formula	symmetry	method	remark	energy of mixing from MnRhCoSi and MnRhIrSi in the F-43m structure [meV/atom]
Mn2Rh2CoIrSi2	P-4m2	r²SCAN+rVV10	doubtful: it includes the strain energy of another functional's geometry	-2.067